Compound & Symmetry & System & Method & Static dielectric constant κ & experiment \\
\hline
TlHGeF6 & P1 & - & PBEsol & 9.0 & - \\
MgO & P3m1 & [1-100]–[11-20] shear strain: +2.4% & PBEsol & 6.0 & unstrained MgO (phase not stated): static permittivity 9.65 (298 K, 10 kHz to 1 MHz) \\
InScGaY2N5 & Cm & - & r²SCAN & 12.2 & - \\
Sr4PbSe5 & I4/m & - & PBEsol & 21.9 & - \\